DFT results

Ga3TiO6 (space group No. 11) by r²SCAN+U -> density 5.38 g/cm³, energy above competing phases 27 meV/atom